| crystal | space group | theory | result |
|---|---|---|---|
| ThNi2H2 | P6/mmm | r²SCAN | resistivity at 300 K (a) 22 μΩ cm; resistivity at 300 K (c) 12 μΩ cm |
| Ca4PtZn3 | Pmm2 | r²SCAN | resistivity at 300 K (a) 33 μΩ cm; resistivity at 300 K (b) 18 μΩ cm; resistivity at 300 K (c) 54 μΩ cm |
| hafnium rhodium antimonide (Hf6RhSb2) | P-62m | r²SCAN | resistivity at 300 K (a) 130 μΩ cm; resistivity at 300 K (c) 19 μΩ cm |
| intermetallic TiRh4Zn2Al | P4/mmm | r²SCAN | resistivity at 300 K (a) 7.1 μΩ cm; resistivity at 300 K (c) 5.7 μΩ cm |
| iron aluminum silicide (Fe3Al2Si4) | Cmcm | r²SCAN | resistivity at 300 K (a) 6.5 μΩ cm; resistivity at 300 K (b) 200 μΩ cm; resistivity at 300 K (c) 210 μΩ cm |
| scandium telluride (Sc8Te) | P-62m | r²SCAN | resistivity at 300 K (a) 280 μΩ cm; resistivity at 300 K (c) 44 μΩ cm |
| samarium nickel germanide (SmNiGe3) | Cmmm | r²SCAN | resistivity at 300 K (a) 21 μΩ cm; resistivity at 300 K (b) 86 μΩ cm; resistivity at 300 K (c) 24 μΩ cm |
| tantalum nitride (Ta4N5) | I4/m | PBEsol + spin-orbit coupling | resistivity at 300 K (a) 70 μΩ cm; resistivity at 300 K (c) 19 μΩ cm |